[DD-r²SCANH with spin-orbit coupling] Cu₂Zn₂Ge₃I₁₂ (P1̄, No. 2): excess of the least direct gap over the band gap by DD-r2SCANH = 0.00 eV
[DFT (r2SCAN)] Cs₂KYH₆(102̄) (P2₁, No. 4): surface energy = 0.29 J/m²
[r²SCAN+rVV10] Zn₃In₆P₈(211) (I4̄m2, No. 119): surface energy = 0.88 J/m²
[DFT (r2SCAN)] TiTa4N3 (R-3m): calculated band gap = 0.00 eV